First-principles data

compound  symmetry  functional  remark  formation enthalpy [eV/atom]
Al2STe2  I4_1md  MACE-MPA-0 (machine-learned potential)  -  -0.60
GaAlPBi  P-4m2  r²SCAN  -  -0.20
Zr3N2  R-3m  r²SCAN  -  -1.60
CuPdTiY  F-43m  GGA-PBEsol  -  -0.27
KPd2P2  I4/mmm  rVV10  -  -0.42
InAl2  Pmmn  HSE06  doubtful: it includes the strain energy of another functional's geometry  0.14
CuNi2W  P4/mmm  LDA  -  -0.02
PbGa2MgN4  I-42m  PET-OMAD-S (machine-learned potential)  -  -0.25
ZnK2Cs2As2  R-3m  SevenNet-0 (machine-learned potential)  -  -0.43
Cs2SbO3F  I4mm  SevenNet-0 (machine-learned potential)  -  -1.75
SrCa2Al  P4/mmm  r2SCAN+rVV10  -  -0.08
Ti2TaScP2  I4mm  PET-MAD-S 1.6 (machine-learned potential)  -  -1.08